PdCuSi2 in P4/mmm / DFT (PBEsol) (remark: doubtful: the cell is unstable against strain in DFT) / elastic stiffness coefficient c11 188.1 GPa / elastic stiffness coefficient c12 132.0 GPa / elastic stiffness coefficient c13 135.8 GPa / elastic stiffness coefficient c33 219.2 GPa / elastic stiffness coefficient c44 -32.63 GPa